Calculated properties

Crystal & System & Theory & Remark & O 1s BE (vs. E_vac of the adsorbate-free surface, one-point calibration to experiment) [eV] & ΔBE(O 1s) vs. the substrate peak [eV] & O 1s initial-state shift vs. the substrate line [eV] & Final-state component of the O 1s CLS (referenced to the substrate line) [eV] \\
\hline
OH-terminated amorphous SiO2 (4.1 OH nm⁻²) & O atom (in C2F3O2; bonded to C; accepting an H bond from O) of the adsorbed product of the step OH* + CF3COOH → O2CCF3* + H2O, coverage 0.69 per nm² & r2SCAN ΔSCF on r2SCAN+rVV10 geometries & its lab check passed, but had no case like this; one small patch, and a learned potential made the glass; the surface is metastable, as it has a lower form; the product may have lower forms & 538.94 & 0.74 & 0.57 & 0.17 \\